Computed values

We ran HSE06 on a neutral In-on-Ga antisite in ZrIn2Ga (P4/mmm) (32-atom cell) and found that its density of states within about 0.4 eV of the Fermi level is 0.346 states/eV per atom. We ran BEEF-vdW on Hf$_2$TaS$_4$Se$_2$ (P$\bar{1}$) and found that its density of states within about 0.4 eV of the Fermi level is 0.308 states/eV per atom.